Simulation summary

At the r2SCAN+rVV10 with HSE06 band edges level, the Cu_Nb defect in orthorhombic Cu2 K1 Nb1 Se4 (No. 40) shows a (2−/3−) defect level above the top of the valence band of 2.03 eV and a (2−/3−) defect level below the bottom of the conduction band of 0.18 eV.

At the r2SCAN with HSE06 band edges level, the P_Zn defect in tetragonal Na1 P1 Zn1 (No. 129) (remark: further charges may be stable) shows a (3+/2+) defect level above the top of the valence band of 0.31 eV, a (3+/2+) defect level below the bottom of the conduction band of 1.46 eV, a (2+/+) defect level above the top of the valence band of 0.39 eV, a (2+/+) defect level below the bottom of the conduction band of 1.37 eV, a (+/−) defect level above the top of the valence band of 0.51 eV and a (+/−) defect level below the bottom of the conduction band of 1.26 eV.